[HSE06 on r2SCAN geometries] Ga-Zn-O in the amorphous phase (Ga:Zn at. ratio 5:1), Ga atom (bonded to 4 O and 1 H; to 5 O without the defect; 1.74 Å from the defect) at an O vacancy holding two H (charge 0; as two H on metals; the missing O was bonded to 3 Ga; nearest metals Ga at 1.7 Å, Ga at 1.9 Å, Ga at 2.1 Å, Zn at 2.9 Å and Ga at 3.0 Å) (remark: such values missed their lab check; a learned potential made the glass; the sign means little, as η is near 1): quadrupole coupling C_Q of ⁷¹Ga = 21.7 MHz
[LAK on r2SCAN geometries] amorphous oxide with a metal composition of In:Ga:Zn = 1:4:1, Ga atom (bonded to 5 O; 3.89 Å from the defect) at an O vacancy holding two H (charge 0; as two H on metals; the missing O was bonded to 1 In, 1 Ga and 2 Zn; nearest metals Zn at 1.9 Å, Zn at 2.0 Å, In at 2.2 Å, Ga at 2.3 Å and Ga at 3.6 Å) (remark: such values missed their lab check; a learned potential made the glass; includes a lasting rearrangement of the glass): quadrupole coupling C_Q of ⁷¹Ga = -15.8 MHz
[HSE06 on r2SCAN geometries] amorphous In-Ga oxide (In:Ga = 1:1), Ga atom (neighbours O at 1.84, 1.89, 1.92 and 2.01 Å; H at 1.71 Å; nearest metal Ga at 2.90 Å; 1.71 Å from the defect) at interstitial H (charge -1; as H on metal; nearest metals Ga at 1.7 Å, Ga at 2.0 Å, In at 3.1 Å, In at 3.1 Å and In at 3.3 Å) (remark: such values missed their lab check; a learned potential made the glass; usually not the lowest form at this charge; the sign means little, as η is near 1): quadrupole coupling C_Q of ⁷¹Ga = 9.9 MHz, field-gradient asymmetry η = 0.99
[LAK on r2SCAN geometries] Ga2O3 in the amorphous phase, Ga atom (bonded to 5 O; 3.12 Å from the defect) at an O vacancy (charge 0; the missing O was bonded to 3 Ga; nearest metals Ga at 1.6 Å, Ga at 1.6 Å, Ga at 2.7 Å, Ga at 3.1 Å and Ga at 3.6 Å) (remark: such values missed their lab check; a learned potential made the glass; the sign means little, as η is near 1): quadrupole coupling C_Q of ⁷¹Ga = 11.2 MHz
[r²SCAN] amorphous oxide with a metal composition of In:Ga:Zn = 5:1:6, Ga atom (bonded to 4 O at 1.80 to 1.88 Å), quenched, defect-free, sample ID 5 (remark: such values missed their lab check; a learned potential made the glass): quadrupole coupling C_Q of ⁷¹Ga = 13.7 MHz, field-gradient asymmetry η = 0.81
[r²SCAN] amorphous oxide with a metal composition of In:Ga:Zn = 3:2:1, Ga atom (bonded to 4 O; to 5 O without the defect; 2.38 Å from the defect) at an O vacancy holding one H (charge +1; as H on metal; the missing O was bonded to 3 In and 1 Ga; nearest metals In at 2.1 Å, In at 2.3 Å, In at 2.3 Å, Ga at 2.4 Å and Ga at 3.7 Å) (remark: such values missed their lab check; a learned potential made the glass): quadrupole coupling C_Q of ⁷¹Ga = 20.1 MHz, field-gradient asymmetry η = 0.52
[r²SCAN] amorphous In-Ga-Zn oxide (In:Ga:Zn = 4:2:3), Ga atom (bonded to 4 O; 3.26 Å from the defect) at an O vacancy with one H 2.8 Å away (charge -1; as H on metal; the missing O was bonded to 3 In; the metals nearest to the vacant site are In at 1.9 Å, In at 2.0 Å, In at 2.5 Å, In at 3.1 Å and In at 3.2 Å) (remark: such values missed their lab check; a learned potential made the glass; metals trap two of the electrons, and in HSE06 such forms are almost never as stable as charge +1): quadrupole coupling C_Q of ⁷¹Ga = 9.0 MHz, field-gradient asymmetry η = 0.44
[LAK on r2SCAN geometries] amorphous In-Ga oxide (In:Ga = 1:5), Ga atom (bonded to 4 O; 2.86 Å from the defect) at interstitial H (charge +1; as a hydroxyl; nearest metals Ga at 2.3 Å, In at 2.4 Å, Ga at 2.5 Å, In at 2.7 Å and Ga at 2.8 Å) (remark: such values missed their lab check; a learned potential made the glass): quadrupole coupling C_Q of ⁷¹Ga = -16.7 MHz
[r²SCAN] In-Ga-O in the amorphous phase (In:Ga at. ratio 1:2), Ga atom (bonded to 4 O at 1.82 to 1.99 Å), quenched, defect-free, sample ID 4 (remark: such values missed their lab check; a learned potential made the glass): quadrupole coupling C_Q of ⁷¹Ga = -28.1 MHz, field-gradient asymmetry η = 0.53
[HSE06 on r2SCAN geometries] amorphous In-Ga oxide (In:Ga = 2:1), Ga atom (bonded to 4 O; 3.47 Å from the defect) at interstitial H (charge +1; as a hydroxyl; nearest metals In at 2.5 Å, In at 2.6 Å, Ga at 2.6 Å, In at 3.0 Å and In at 3.3 Å) (remark: such values missed their lab check; a learned potential made the glass): quadrupole coupling C_Q of ⁷¹Ga = 30.2 MHz
[HSE06 on r2SCAN geometries] amorphous oxide with a metal composition of In:Ga:Zn = 2:3:1, Ga atom (bonded to 5 O at 1.85 to 2.29 Å), quenched, defect-free, sample ID 8 (remark: such values missed their lab check; a learned potential made the glass): quadrupole coupling C_Q of ⁷¹Ga = 26.7 MHz
[HSE06 on r2SCAN geometries] amorphous oxide with a metal composition of In:Ga:Zn = 2:1:1, Ga atom (bonded to 4 O at 1.81 to 1.95 Å) (the higher in coupling of 2 such), quenched, defect-free, sample ID 8 (remark: such values missed their lab check; a learned potential made the glass): quadrupole coupling C_Q of ⁷¹Ga = 23.6 MHz
[HSE06 on r2SCAN geometries] Ga-Zn-O in the amorphous phase (Ga:Zn at. ratio 1:1), Ga atom (bonded to 4 O; 3.28 Å from the defect) at interstitial H (charge -1; as H on metal; nearest metals Zn at 1.7 Å, Zn at 1.7 Å, Zn at 3.2 Å, Ga at 3.3 Å and Ga at 3.3 Å) (remark: such values missed their lab check; a learned potential made the glass; usually not the lowest form at this charge): quadrupole coupling C_Q of ⁷¹Ga = -23.5 MHz
[LAK on r2SCAN geometries] InGaZnO4 in the amorphous phase, Ga atom (bonded to 4 O; 3.67 Å from the defect) at an O vacancy holding one H (charge -1; as H on metal; the missing O was bonded to 1 In, 2 Ga and 1 Zn; nearest metals Zn at 1.9 Å, Ga at 1.9 Å, In at 2.5 Å, Ga at 2.9 Å and Ga at 3.1 Å) (remark: such values missed their lab check; a learned potential made the glass; it may ionize in a larger cell; metals trap two of the electrons, and in HSE06 such forms are almost never as stable as charge +1; includes a lasting rearrangement of the glass): quadrupole coupling C_Q of ⁷¹Ga = 16.0 MHz
[r²SCAN] amorphous oxide with a metal composition of In:Ga:Zn = 1:3:6, Ga atom (bonded to 5 O; to 4 O without the defect; 2.64 Å from the defect) at interstitial H (charge -1; as a hydroxyl; nearest metals Zn at 2.6 Å, Zn at 2.6 Å, Zn at 2.6 Å, Ga at 2.6 Å and Zn at 2.8 Å) (remark: such values missed their lab check; a learned potential made the glass; it may ionize in a larger cell; metals trap two of the electrons, and in HSE06 such forms are almost never as stable as charge +1; includes a lasting rearrangement of the glass): quadrupole coupling C_Q of ⁷¹Ga = 10.9 MHz, field-gradient asymmetry η = 0.89
[HSE06 on r2SCAN geometries] Ga-Zn-O in the amorphous phase (Ga:Zn at. ratio 2:1), Ga atom (bonded to 4 O; 3.62 Å from the defect) at an O vacancy holding two H (charge +2; as one H on metal and a hydroxyl; the missing O was bonded to 2 Ga and 2 Zn; nearest metals Ga at 1.7 Å, Ga at 2.3 Å, Zn at 2.4 Å, Zn at 2.5 Å and Ga at 3.5 Å) (remark: such values missed their lab check; a learned potential made the glass): quadrupole coupling C_Q of ⁷¹Ga = -14.8 MHz
[r²SCAN] Ga-Zn-O in the amorphous phase (Ga:Zn at. ratio 1:5), Ga atom (bonded to 5 O; to 4 O without the defect; 3.72 Å from the defect) at an O vacancy holding two H (charge 0; as two H on metals; the missing O was bonded to 1 Ga and 3 Zn; nearest metals Zn at 1.6 Å, Ga at 2.0 Å, Zn at 2.2 Å, Zn at 2.3 Å and Ga at 3.3 Å) (remark: such values missed their lab check; a learned potential made the glass): quadrupole coupling C_Q of ⁷¹Ga = 8.2 MHz, field-gradient asymmetry η = 0.61
[HSE06 on r2SCAN geometries] Ga-Zn-O in the amorphous phase (Ga:Zn at. ratio 1:2), Ga atom (bonded to 4 O; 3.59 Å from the defect) at an O vacancy holding two H (charge 0; as two H on metals; the missing O was bonded to 4 Zn; nearest metals Zn at 1.6 Å, Zn at 1.8 Å, Zn at 2.3 Å, Zn at 2.6 Å and Zn at 3.4 Å) (remark: such values missed their lab check; a learned potential made the glass; the sign means little, as η is near 1): quadrupole coupling C_Q of ⁷¹Ga = 8.4 MHz